Simulation summary

We ran HSE06 hybrid DFT on the Nb-N pair (Nb_Hf–N_i) in m-HfO2 (charge +1, spin 1/2, about C1 symmetry, nucleus: O with 1 N at 1.33 Å, 1 Nb at 2.03 Å and 2 Hf at 2.52 to 2.75 Å, part of the defect, 1.33 Å from the atom with the most spin) (remark: this charge is never the stable one) and found that its isotropic ¹⁷O HFCC is -32.3 MHz, its axial component of the ¹⁷O hyperfine tensor, (A∥ − A_iso)/2 is -61.8 MHz, its ¹⁷O quadrupolar coupling constant C_Q is -8.29 MHz, its EFG asymmetry (V_xx − V_yy)/V_zz is 0.39, its net spin within the atom's Voronoi cell is 0.338 electrons and its site-projected net spin of s character (PAW sphere) is 0.006 electrons.